We ran r²SCAN on S substituting for Al at the Σ9 (221)[1-10] symmetric tilt grain boundary in CsCl-type NiAl (substituted for the most compressed Al atom, one solute atom per 0.74 nm² of grain boundary) (remark: not checked against measurements) and found that its segregation energy relative to a substitutional site in bulk NiAl (negative = favorable segregation) is -0.57 eV.